First-principles data

[PBEsol] ordered In₀.₅Ga₀.₅N (space group P4/mmm): density = 7.883 g/cm³, mean distance to the nearest neighbour = 2.234 Å, lattice constant a = 3.166 Å, lattice constant c = 4.468 Å, mean distance from the Ga site to its 6 nearest neighbours = 2.237 Å
[PBEsol] KLiTaNbSe₆ (space group R3): density = 5.550 g/cm³, mean distance to the nearest neighbour = 2.535 Å, lattice constant a = 6.927 Å, lattice constant c = 17.14 Å, mean distance from the Se site to its first shell of neighbours = 2.621 Å
[PBE] wurtzite CdTe (space group P6₃mc): density = 5.552 g/cm³, mean distance to the nearest neighbour = 2.855 Å, lattice constant a = 4.658 Å, lattice constant c = 7.640 Å, mean distance from the Te site to its 4 nearest neighbours = 2.857 Å [expt.: density = 5.9 g/cm³ (wurtzite, 300 K), a = 4.57, c = 7.47 Å (wurtzite, 298 K)]
[rVV10] InB₅N₅Sb (space group P3m1): density = 5.294 g/cm³, mean distance to the nearest neighbour = 1.644 Å, lattice constant a = 2.793 Å, lattice constant c = 16.74 Å, mean distance from the B site to its first shell of neighbours = 1.652 Å
[PBE] Sn2InTaO6 (space group P4/mmm): density = 7.429 g/cm³, mean distance to the nearest neighbour = 2.166 Å, lattice constant a = 4.108 Å, lattice constant c = 8.334 Å, mean distance from the In site to its 6 nearest neighbours = 2.103 Å
[PBE+D3(BJ)] 3R-WS2 (space group R3m): density = 7.905 g/cm³, mean distance to the nearest neighbour = 2.407 Å, lattice constant a = 3.157 Å, lattice constant c = 18.10 Å, shortest distance from W to another atom = 2.407 Å [expt.: density = 7.73 g/cm³ (3R), a = 3.162, c = 18.35 Å (3R)]
[r²SCAN] rocksalt SrS (space group Fm3̄m), +3% uniaxial strain along [001]: density = 3.525 g/cm³, mean distance to the nearest neighbour = 3.010 Å, shortest distance from S to its first shell of neighbours = 3.010 Å, longest distance from S to its first shell of neighbours = 3.112 Å, mean transverse strain = -0.396 % [expt.: unstrained SrS (cubic, Fm-3m): density = 3.7 g/cm³ (288 K)]
[PBEsol] YScBi2O6 (space group R3): density = 7.378 g/cm³, mean distance to the nearest neighbour = 2.182 Å, lattice constant a = 5.804 Å, lattice constant c = 14.99 Å, mean distance from the Bi site to its 6 nearest neighbours = 2.385 Å
[PBE+D3(BJ)] Hg₃S₂Te (space group C2), P1 order with 13% unlike pairs: density = 8.312 g/cm³, mean distance to the nearest neighbour = 2.488 Å, lattice constant a = 7.455 Å, lattice constant b = 4.371 Å, lattice constant c = 19.46 Å, β of the conventional cell = 90.60 °
[PBE] η2-AlCu (space group C2/m): density = 5.293 g/cm³, mean distance to the nearest neighbour = 2.477 Å, lattice constant a = 12.12 Å, lattice constant b = 4.107 Å, lattice constant c = 6.939 Å, β of the conventional cell = 124.7 ° [expt.: density = 5.31 g/cm³ (η)]
[PBEsol] ordered Sn₀.₈Si₀.₂ (space group R3̄m): density = 5.278 g/cm³, mean distance to the nearest neighbour = 2.689 Å, lattice constant a = 4.476 Å, lattice constant c = 54.72 Å, mean distance from the Sn site to its 4 nearest neighbours = 2.761 Å
[PBEsol] PbAl2TiO6 (space group P4/mmm): density = 6.762 g/cm³, mean distance to the nearest neighbour = 1.967 Å, lattice constant a = 3.670 Å, lattice constant c = 7.384 Å, mean distance from the Pb site to its 12 nearest neighbours = 2.739 Å